Simulation summary

Q: What does r2SCAN+rVV10 give for Ag2Te3 (No. 71)?
A: The mean Bader charge on silver atoms is 0.15 e and the mean Bader charge on tellurium atoms is -0.10 e.

Q: What does r2SCAN+U+rVV10 give for Cs6ZnCoO5 (No. 8)?
A: The absolute difference between majority- and minority-spin VBM energies is 0.20 eV and the energy of the other spin channel's band edge above the conduction band minimum is 0.15 eV.

Task: estimate the r2SCAN+U result for Ca2CrVO6 (P21/c).
Answer: mean atomic volume 10.6 A^3/atom

Task: estimate the r2SCAN+rVV10 result for InSnS2 (No. 2).
Answer: calculated SOC-corrected minimum direct gap 0.81 eV